First-principles data

When delafossite AgInO2 is calculated with the RPA on a second structure type (on r²SCAN's orbitals), the ΔE_RPA(chalcopyrite) is 245 meV per atom and the absolute RPA energy difference relative to the chalcopyrite structure is 245 meV per atom.